| Compound | Symmetry | Case | Method | Remark | Result |
|---|---|---|---|---|---|
| Y8GeTe3Se3 | No. 166 | S_{Te}, 1-in-6 replacement | DFT-PBEsol | - | DOS within ~0.4 eV of EF 0.449 states/eV per atom |
| Zr5AlPb2 | I4/mcm | (101) surface, 4.9 Å film | DFT-HSE06 | - | work function φ 3.7 eV |
| Ti5Sn | Cmmm | (100) surface, 6.0 Å film | SOGGA | doubtful: it includes the strain energy of another functional's geometry | surface formation energy 2.0 J m⁻² |
| LaZnSi | No. 63 | - | DFT-PBEsol | - | Debye temperature derived from elastic moduli 380.0 K |